Calculated properties

Calculations on monoclinic MoV2Nb8(001) surface (space group C2/m, #12) (10.6 Å film) with MACE-MPA-0 (machine-learned potential) yield a surface energy γ of 2.35 J m⁻².